Calculated properties

Calculations on ordered Ga0.5Al0.5Te0.125Se0.875 in P3m1, no. 156 (-1% uniaxial strain along [11-20]) with PET-MAD-S 1.6+D3(BJ) (machine-learned potential) yield a frequency of the lowest Γ-point optical mode (negative values denote imaginary frequencies) of 12.21 cm^-1.